| Compound | Space group | Case | Method | Remark | Result |
|---|---|---|---|---|---|
| BaLa3Zn4 | Im-3m | - | r2SCAN meta-GGA | - | magnetization M 0.00 μB per atom |
| Ca9(OH)16Te·H2O | Cm | - | r2SCAN+rVV10 | - | calculated density 2.45 g/cc; E_coh 4.46 eV per atom |
| hexagonal TaPd3 | #194 | (0001) surface plane | DFT-LDA | - | E_surf 2.10 J/m2 |
| triclinic Fe11Ti(PO4)8 | #2 | - | r2SCAN+U | the magnetic order is undecided | maximum magnetic moment on an individual atom 3.49 μB; magnetisation μ0M 0.04 T; lowest energy among non-FM spin configurations, referenced to FM -13 meV per magnetic atom |
| triclinic Y8SiTe7Br2 | #2 | - | r2SCAN+rVV10 | - | calculated density 5.46 g/cc; energy above the convex hull of competing phases 40 meV atom⁻¹; E_coh 4.96 eV per atom; density of states at the Fermi energy 0.33 per eV per atom |
| cubic Ta3Co2Si | #227 | - | r2SCAN meta-GGA | - | calculated density 13.38 g/cc; energy above the convex hull of competing phases 71 meV atom⁻¹; E_coh 6.70 eV per atom; density of states at the Fermi energy 0.74 per eV per atom |
| orthorhombic CoCuAl2 | #67 | (110) surface plane, spin polarization neglected | r2SCAN meta-GGA | - | E_surf 1.71 J/m2 |
| cubic Cd6SnSe8 | #216 | - | r2SCAN+rVV10 | - | formation energy from the elements -0.60 eV per atom |